Calculations on Cs<sub>4</sub>Rb<sub>3</sub>KH<sub>8</sub> [R-3m, No. 166] with r2SCAN+rVV10 yield a computed band gap of 2.66 eV.
With r2SCAN+rVV10, we obtain for KTl<sub>2</sub>SbCl<sub>6</sub> [R3, No. 146] a mean electron mass of 1.40 m_e.